ωB97M-V//ωB97X-D3(BJ) gives the gas-phase dissociation NiO⁻ → Ni⁻ + O (remark: not checked against measurements; the double hybrid and the other functionals disagree; a ground state's spin is unsure) a dissociation energy at 0 K of 3.96 eV.